{"compound": "aqueous [Zr(C6H10NO4)(OH)(H2O)2]", "system": "capped octahedral, singlet, ligand bound by 2 alcohol O, 1 amine N and 1 carboxyl O; ligand, in any protonation state: bicinate", "method": "B3LYP-D4/C-PCM with no outer waters", "highest harmonic wavenumber [cm-1]": 3838}
{"compound": "[Cu(C3H5O3)(H2O)2](aq)", "system": "distorted T-shaped, singlet, ligand bound by 1 carboxyl O, protonated at alcohol O; ligand, in any protonation state: L-lactate", "method": "B3LYP-D4/C-PCM with no outer waters", "highest harmonic wavenumber [cm-1]": 3814}
{"compound": "[Ru(C2H4NO2)(OH)3(H2O)](aq)", "system": "octahedral, triplet, ligand bound by 1 amine N and 1 carboxyl O; ligand, in any protonation state: glycinate", "method": "B3LYP-D4/C-PCM with no outer waters", "highest harmonic wavenumber [cm-1]": 3794}
{"compound": "aqueous species Pd(C2HO4)(H2O)3⁺", "system": "square planar, singlet, ligand bound by 1 carboxyl O, protonated at carboxyl O; ligand, in any protonation state: oxalate", "method": "B3LYP-D4/C-PCM with no outer waters", "highest harmonic wavenumber [cm-1]": 3770}
{"compound": "[Fe(C6H6NO6)(H2O)2](aq)", "system": "distorted octahedral, sextet, ligand bound by 1 amine N and 3 carboxyl O; ligand, in any protonation state: nitrilotriacetate", "method": "B3LYP-D4/C-PCM with no outer waters", "highest harmonic wavenumber [cm-1]": 3822}